{"compound": "monoclinic AuCuGa2Te3Se", "space_group": "Cm, no. 8", "method": "r²SCAN+SOC", "E_f [eV per atom]": -0.31}
{"compound": "Hf4RhZn", "space_group": "P4/mmm", "method": "DFT-r2SCAN", "mean atomic volume [A^3/atom]": 19.1}
{"compound": "Sn5GeSi3C", "space_group": "Cm", "method": "DFT-r2SCAN", "electronic density of states near the Fermi level (within about 0.2 eV) [states/eV per atom]": 0.048}
{"compound": "cubic BaRaZrSnO6", "space_group": "F-43m, no. 216", "method": "PET-MAD-S 1.6 (machine-learned potential)", "aggregate shear-wave velocity V_S [km s⁻¹]": 3.530, "Debye temperature derived from elastic moduli [K]": 474.5}
{"compound": "tetragonal ScPt2Zn", "space_group": "I4/mmm, no. 139", "method": "PET-MAD-S 1.6 (machine-learned potential)", "elastic stiffness c44 [GPa]": 71.37, "polycrystalline Poisson's ratio ν (Hill average)": 0.333, "polycrystalline P-wave velocity [km s⁻¹]": 4.262, "aggregate shear-wave velocity V_S [km s⁻¹]": 2.132, "Debye temperature derived from elastic moduli [K]": 284.5}
{"compound": "tetragonal SrAl", "space_group": "I4/mmm, no. 139", "method": "LDA+SOC", "calculated VBM–CBM gap [eV]": 0.00}
{"compound": "tetragonal In2PtAg", "space_group": "P4/mmm, no. 123", "method": "PET-MAD-S 1.6 (machine-learned potential)", "remark": "doubtful: it relaxed to a cell whose proportions differ from the given one's by over 8%; without LO-TO splitting", "highest Γ-point phonon frequency [cm⁻¹]": 172}
{"compound": "AlBAs2", "space_group": "P-4m2", "system": "+1% biaxial strain in the (001) plane, other dimensions held", "method": "DFT-HSE06", "calculated E_g (direct) [eV]": 1.488}
{"compound": "Al4PAs2Sb", "space_group": "I-4", "method": "DFT-PBEsol", "remark": "doubtful", "⟨ε_∞⟩": 10.04, "static refractive index n(0) averaged over directions": 3.169}
{"compound": "Rb3AuBr2", "space_group": "I4/mmm", "method": "DFT-HSE06", "mean atomic volume [A^3/atom]": 43.4}
{"compound": "tetragonal ScAg5Si", "space_group": "P4/mmm, no. 123", "method": "DFT-HSE06", "electronic density of states near the Fermi level (within about 0.2 eV) [states/eV per atom]": 0.377}
{"compound": "orthorhombic silicon(IV) sulfide", "method": "HSE06+D3(BJ)", "calculated VBM–CBM gap [eV]": 3.87}